Crystal & Space group & Case & Functional & Remark & Result & expt. \\
\hline
Al$_2$InIr$_3$ & P4/mmm & neutral nitrogen in an interstitial position ($\mathrm{N_{i}}$), vs. pure elements, 24 atoms/cell & r2SCAN+SOC & - & formation energy 2.94 eV & - \\
Al$_4$CuAg$_2$Ir & P3m1 & - & HSE03 & - & density of states within about 0.4 eV of the Fermi level 0.218 states/eV per atom & - \\
LiNbO3-type ZnSnO3 & R3c & B substituting for Zn, 1 in 8 & DFT-LDA & - & computed widest gap near the Fermi level 1.101 eV; computed gap between filled and empty levels 0.000 eV & undoped ZnSnO3 (R3c): band gap = 3.4 eV \\
Ni$_3$PtCo & I4mm & (110) face, 7.3 Å thick layer & MACE-MPA-0 (machine-learned potential) & - & surface energy 2.21 J/m2 & - \\
Zn$_2$Sn$_2$P$_2$BiSb & P1 & - & r²SCAN & - & formation energy -0.13 eV/atom & - \\
Zn$_8$LaCa$_3$ & P3 & neutral calcium vacancy ($\mathrm{V_{Ca}}$) (next to 3 Ca, 1 La and 12 Zn), vs. pure elements, 36 atoms/cell & GGA-PBEsol & - & formation energy 1.35 eV & - \\
Sc$_2$SbSe & P-6m2 & (11-20) face, 7.9 Å thick layer & HSE & - & work function 3.86 eV & - \\
Zn$_2$NiSc$_3$ & Cmmm & (010) face, 13.7 Å thick layer & MS-PBEl & doubtful: it includes the strain energy of another functional's geometry & surface energy 1.40 J/m2 & - \\
Y$_6$BS$_5$ & C2/m & (010) face, 11.6 Å thick layer & GGA-PBEsol & - & work function 2.65 eV & - \\
W$_4$Nb$_5$ & I4/mmm & (100) face, 9.7 Å thick layer & r²SCAN & - & mean distance to the nearest neighbour 2.694 Å; distance between the film's outermost nuclei 8.340 Å; shortest distance between two atoms 2.562 Å & - \\
CuGe$_2$As$_3$ & Imm2 & (010) face, 5.9 Å thick layer & GGA-PBEsol & - & density of states within about 0.2 eV of the Fermi level 0.216 states/eV per atom & - \\
Sc6IrAg5 & Cmmm & (010) surface, 7.1 Å film & r2SCAN+D3(BJ)+SOC & - & work function 3.69 eV & - \\